Simulation summary

Calculations on (CH₃)₂NNH₂* dissociation to N(CH₃)₂* + NH₂* on Ru(0001) with 2.5 acac/nm² preadsorbed (1.59 nm² cell, acac: acetylacetonate) with r2SCAN+rVV10//rev-vdW-DF2 (remark: the same calculation in rev-vdW-DF2 missed its lab check on clean surfaces' barriers) yield an energy barrier for the surface reaction from the adsorbed initial state of 0.52 eV. With RPBE//rev-vdW-DF2, we obtain for the reaction SiH(CH3)3* → SiH(CH3)2* + CH3* on Ir(111) precovered with 2.5 Me-amd per nm² (1.61 nm² cell, Me-amd: N,N'-dimethylacetamidinate) (remark: the reactant is unbound in this method, so this means little) an energy barrier for the surface reaction from the adsorbed initial state of 2.88 eV. Calculations on Si₂H₆* → 2 SiH₃* on Cp-precovered Mo(110) (2.3 Cp/nm²) (lateral cell area: 1.75 nm²) with r2SCAN+rVV10//rev-vdW-DF2 (remark: the same calculation in rev-vdW-DF2 missed its lab check on clean surfaces' barriers; an adsorbed state may be short-lived; it may split as it lands; the path may rise further; only an estimate, as no saddle converged; the top lies below the separated reactants or products) yield an energy barrier for the surface reaction from the adsorbed initial state of -0.07 eV.